Computed values

With transition-state theory on PBEsol with r2SCAN+rVV10's prefactor, we obtain for a single Ru adatom on Cu(111) with Pt in a quarter of its top layer (remark: not checked against measurements; the added element's arrangement is assumed; only a scale, as the barrier is under 3 kT) a rate per path of hopping in the easiest direction (400 °C) of 1.1e+11 s⁻¹.